DFT results

According to LDA, Ag2BaGeS4(001) surface in I222, #23 (thickness t = 11.9 Å) has an ionisation energy of 5.34 eV.

According to HSE12s+SOC, the (010) surface of ZnBi2O4 in C2/m (8.5 Å film) has an ionisation energy of 6.01 eV.